First-principles data

SiO2N [Cmc2_1, #36] was studied in DFT-r2SCAN, where its ΔHf equals -2.23 eV atom⁻¹.
Within DFT-HSE06, Ba3Dy2O6 [R-3c, #167] is found to have a mass density of 7.04 g cm⁻³ and a decomposition energy ΔEd (compound minus competing phases) of 26 meV per atom.